DFT results

Cr2Rh9Co in P4/mmm, Ni substituting for Co, 1 in 4 by r²SCAN (remark: doubtful) => density of states within about 0.4 eV of the Fermi level 1.062 states/eV per atom, spin polarisation near the Fermi level 22.30 %, net spin moment of the cell 19.04 μB, largest spin moment on one atom 2.638 μB
La$_4$RhPtTe$_2$ in No. 10, neutral Rh on the Te site (site 1 of 2), supercell of 32 atoms by optPBE-vdW => density of states within about 0.4 eV of the Fermi level 0.637 states/eV per atom
Ti$_5$Sb$_3$ in No. 193, Sc replacing Ti (8-fold site), 1 in every 20 substituted by GGA-PBEsol => density of states within about 0.4 eV of the Fermi level 1.035 states/eV per atom, spin polarisation near the Fermi level 3.93 %, net spin moment of the cell 2.638 μB, largest spin moment on one atom 0.184 μB
Ba$_2$AgZn$_3$Sn$_4$ in No. 115, neutral Sn vacancy (site 3 of 3), supercell of 30 atoms by r²SCAN => density of states within about 0.4 eV of the Fermi level 0.373 states/eV per atom
WAlO$_4$ in No. 65, Si replacing O (next to 1 Al and 2 W), 25% Si doping by HSE => density of states within about 0.4 eV of the Fermi level 0.164 states/eV per atom
AuCr$_4$GaS$_8$ in No. 216, Co replacing Au, 1 in every 4 substituted by r²SCAN (remark: not the ground state) => density of states within about 0.4 eV of the Fermi level 0.165 states/eV per atom, net spin moment of the cell 50.02 μB, largest spin moment on one atom 2.882 μB
Hf2ZrSe2Te4 in P3m1 by r2SCAN+D3(BJ) => density of states within about 0.4 eV of the Fermi level 0.165 states/eV per atom
NbWMoS$_6$ in No. 156, neutral Nb on the Mo site, supercell of 36 atoms by rVV10 => density of states within about 0.4 eV of the Fermi level 0.371 states/eV per atom
Ba$_8$Cu$_3$Au$_3$Zn$_2$ in No. 42 by GGA-PBEsol => density of states within about 0.4 eV of the Fermi level 0.756 states/eV per atom, energy of mixing from Ba4Au3Zn and Ba4Cu3Zn in the Pmm2 structure -4.463 meV/atom
CoNi$_3$Al$_4$ in No. 47, Li replacing Ni (site 2 of 2), 1 in every 12 substituted by HSE03 (remark: doubtful: the cells may be in different spin or electronic states, so their differences needn't come from the stated change) => density of states within about 0.4 eV of the Fermi level 0.248 states/eV per atom, net spin moment of the cell 7.652 μB
GeSi$_5$C$_6$ in No. 8, Al replacing Si (site 4 of 5), 4% Al doping by r2SCAN+D3(BJ) => density of states within about 0.4 eV of the Fermi level 0.064 states/eV per atom
Ti$_3$Zn$_2$N in No. 213, neutral Ti vacancy, supercell of 24 atoms by rev-vdW-DF2 => density of states within about 0.4 eV of the Fermi level 0.857 states/eV per atom
A15 V$_3$Ir by optB86b-vdW => density of states within about 0.4 eV of the Fermi level 0.857 states/eV per atom
V$_2$Pd in No. 227, neutral N in an interstitial position, supercell of 24 atoms by AM05 => density of states within about 0.4 eV of the Fermi level 0.945 states/eV per atom
Rh$_3$NiGa$_2$ in No. 123, Sn replacing Ga, 1 in every 8 substituted by GGA-PBEsol => density of states within about 0.4 eV of the Fermi level 0.838 states/eV per atom, spin polarisation near the Fermi level -34.56 %, net spin moment of the cell 5.111 μB, largest spin moment on one atom 0.760 μB
TiCoAl in No. 63, neutral Ti vacancy, supercell of 36 atoms by r²SCAN => density of states within about 0.4 eV of the Fermi level 0.750 states/eV per atom